Simulation summary

When monoclinic Ti$_{6}$CN$_{5}$ (C2/m) is calculated with PBE, the ΔH$_{f}$ is -1.61 eV/atom.
When cubic PbZr$_{3}$O$_{4}$F$_{6}$ (Fm-3m) is calculated with PBEsol, the lattice parameter a is 10.90 angstrom, the mass density is 6.756 g/cm3, the average nearest-neighbor distance is 2.179 angstrom and the mean nearest-neighbour (NN) distance of lead for a coordination number of 4 is 2.528 angstrom.
When trigonal tin monocarbide (11-20) (P3m1) (slab thickness = 5.4 Å) is calculated with PBE, the average nearest-neighbor distance is 1.893 angstrom, the film thickness (nucleus to nucleus) is 4.156 angstrom and the shortest interatomic distance is 1.301 angstrom.
When the (010) surface of PbSO3 (P21/m) (8.0 Å film) is calculated with HSE06@PBE, the valence band maximum below the vacuum level is 6.79 eV.